Calculated properties

We ran PBEsol on Ba2FeCu3Ga10 (Cm) (at 2.5 GPa) and found that its density of states within about 0.4 eV of the Fermi level is 0.382 states/eV per atom.
When Ir2MgO6 (Cmmm, orthorhombic) is calculated with LDA, the density of states within about 0.4 eV of the Fermi level is 0.496 states/eV per atom.
We ran BEEF-vdW on CsErCdTe3 (Cmcm) and found that its density of states within about 0.4 eV of the Fermi level is 0.799 states/eV per atom, its spin polarisation near the Fermi level is -73.48 % and its largest spin moment on one atom is 2.557 μB.
We ran optB88-vdW on Cu6MoO8 (Pm-3, cubic) (-3.6% uniaxial strain along [110]) and found that its density of states within about 0.4 eV of the Fermi level is 0.723 states/eV per atom.
We ran r2SCAN on TiRuAs2O8 (Amm2) and found that its density of states within about 0.4 eV of the Fermi level is 0.328 states/eV per atom.
We ran WC on Mg2Pd5Ag3Au2 (Cm) (at 7.5 GPa) and found that its density of states within about 0.4 eV of the Fermi level is 0.346 states/eV per atom.
We ran PBEsol on CrFe3Nb2 (P6_3/mmc, hexagonal) (+1.2% uniaxial strain along [0001]) and found that its density of states within about 0.4 eV of the Fermi level is 1.351 states/eV per atom, its spin polarisation near the Fermi level is -11.59 %, its largest spin moment on one atom is 0.778 μB, its energy relative to the unstrained cell is 1.607 meV/atom and its uniaxial stress, positive in tension is 3.370 GPa.
When AuHgNi10 (C2/m, monoclinic) (+2.25% shear strain between [010] and [100]) is calculated with PBEsol, the density of states within about 0.4 eV of the Fermi level is 1.503 states/eV per atom, the spin polarisation near the Fermi level is -56.07 %, the largest spin moment on one atom is 0.569 μB, the energy relative to the unstrained cell is 1.923 meV/atom and the shear stress is 2.423 GPa.
We ran LDA on Bi3In4SbSn4 (P-43m, cubic) (remark: doubtful) and found that its density of states within about 0.4 eV of the Fermi level is 0.305 states/eV per atom.
When Co9FePt2 (P3m1, trigonal) (+1% biaxial strain in the (11-20) plane) is calculated with TM, the density of states within about 0.4 eV of the Fermi level is 0.890 states/eV per atom, the spin polarisation near the Fermi level is -62.52 % and the largest spin moment on one atom is 2.724 μB.
When Nb5Mo3 (P4/mmm) is calculated with r2SCAN, the density of states within about 0.4 eV of the Fermi level is 0.835 states/eV per atom.
When Ca8Mg5Zn (Cmmm, orthorhombic) (at 4 GPa) is calculated with PBEsol, the density of states within about 0.4 eV of the Fermi level is 0.776 states/eV per atom.
We ran r2SCAN on GeMn16Sn (C2/m, monoclinic) (+2.4% uniaxial strain along [010]) (remark: doubtful: the average over energy may be far from the value at the Fermi level itself, and can even change the other way) and found that its density of states within about 0.4 eV of the Fermi level is 1.070 states/eV per atom.
We ran LDA on Co8MoNbRu4W2 (I4mm, tetragonal) and found that its density of states within about 0.4 eV of the Fermi level is 0.919 states/eV per atom.
We ran rev-vdW-DF2 on Mo2Sn3S6Se4 (P3m1) (remark: doubtful: the average over energy may be far from the value at the Fermi level itself, and can even change the other way) and found that its density of states within about 0.4 eV of the Fermi level is 0.351 states/eV per atom.
When Mo3PtS7Te (Pm) is calculated with OFR2, the density of states within about 0.4 eV of the Fermi level is 0.150 states/eV per atom.
We ran LDA on CoMn (P-3m1, trigonal) and found that its density of states within about 0.4 eV of the Fermi level is 1.533 states/eV per atom, its spin polarisation near the Fermi level is 7.17 % and its largest spin moment on one atom is 2.186 μB.
We ran PBEsol on Hf6Zn4InPb (I4/mmm) (+3% biaxial strain in the (001) plane) and found that its density of states within about 0.4 eV of the Fermi level is 0.761 states/eV per atom and its mean in-plane stress, positive in tension is 3.399 GPa.
We ran MS1 on AlCeGa3Ni (Cmcm, orthorhombic) and found that its density of states within about 0.4 eV of the Fermi level is 1.210 states/eV per atom.
When AlB4Ti (P6/mmm, hexagonal) (+3% biaxial strain in the (11-20) plane) is calculated with r2SCAN, the density of states within about 0.4 eV of the Fermi level is 0.202 states/eV per atom, the energy relative to the unstrained cell is 25.24 meV/atom and the mean in-plane stress, positive in tension is 15.03 GPa.
We ran r2SCAN on Ag2Sn2SiGeSe8 (C2) (-1% biaxial strain in the (010) plane) and found that its density of states within about 0.4 eV of the Fermi level is 0.362 states/eV per atom, its energy relative to the unstrained cell is 0.243 meV/atom and its mean in-plane stress, positive in tension is -0.134 GPa.
We ran r2SCAN on AuGeSb (P2_13, cubic) and found that its density of states within about 0.4 eV of the Fermi level is 0.337 states/eV per atom.
We ran OFR2 on NiRuAl3 (Cmcm) and found that its density of states within about 0.4 eV of the Fermi level is 0.500 states/eV per atom.
We ran r2SCAN on Al7As2N5 (R3m, rhombohedral) and found that its density of states within about 0.4 eV of the Fermi level is 0.170 states/eV per atom.
We ran PBEsol on AlIn5P3Sb3 (Amm2, orthorhombic) and found that its density of states within about 0.4 eV of the Fermi level is 0.362 states/eV per atom, its shear modulus (Hill average) is 21.65 GPa, its Young's modulus (Hill average) is 57.85 GPa, its Poisson's ratio (Hill average) is 0.336, its longitudinal speed of sound in a polycrystal is 3.753 km/s and its transverse speed of sound in a polycrystal is 1.865 km/s.
When Se8TaW3 (P-6m2, hexagonal) (+2% uniaxial strain along [11-20]) is calculated with MVS, the density of states within about 0.4 eV of the Fermi level is 0.187 states/eV per atom.
When Hf4Zr4Mo3WIr4 (P-43m) is calculated with PBEsol, the density of states within about 0.4 eV of the Fermi level is 0.765 states/eV per atom.
We ran PBEsol on Al4Cr3Mg4 (Cm, monoclinic) (on the lattice of Cr3Al4In4) and found that its density of states within about 0.4 eV of the Fermi level is 0.635 states/eV per atom, its spin polarisation near the Fermi level is -35.23 % and its largest spin moment on one atom is 3.165 μB.
When Ru7V6 (R-3m, rhombohedral) (-0.75% uniaxial strain along [0001]) is calculated with PBEsol, the density of states within about 0.4 eV of the Fermi level is 1.094 states/eV per atom, the energy relative to the unstrained cell is 0.896 meV/atom and the uniaxial stress, positive in tension is -2.309 GPa.
We ran PBEsol on Ti4ZnRh (P4/nmm) and found that its density of states within about 0.4 eV of the Fermi level is 0.734 states/eV per atom.
When AuSeO3 (P21/m) is calculated with r2SCAN, the density of states within about 0.4 eV of the Fermi level is 0.341 states/eV per atom.
When Se10Ti4Zr (P-3m1, trigonal) (at 1 GPa) is calculated with rVV10, the density of states within about 0.4 eV of the Fermi level is 0.396 states/eV per atom.